DFT results

Q: What does r²SCAN+rVV10 give for dicobalt hexacarbonyl tert-butylacetylene adsorbed on bare bixbyite Y2O3(111) (coverage 0.52 per nm², intact)?
A: The largest change in Co–Co bond distance upon adsorption is 0.054 angstrom.